Calculated properties

formula  system  functional  remark  per-atom dissociation energy of the supported cluster into isolated adatoms [eV]  energy cost of splitting off one atom as an isolated adatom [eV]
Cu_4/Si(100)-(2×1) with each dimer capped by one OH and one H, all OH groups lying along one side of the row  most stable configuration found, no reaction with the surface  rev-vdW-DF2  the same calculation in r2SCAN+rVV10 missed its lab check; an atom lies within the surface; includes the cost of raising sunken adatoms to the surface; rests on an intact structure that is metastable against reacting with the surface; the flat form isn't level  0.60  1.10